DFT results

Crystal; Symmetry; Case; Theory; Theoretical E_gap [eV]
pyrite-type GeN2; Pa-3; -3% uniaxial strain along [111]; evGW@r²SCAN; 4.59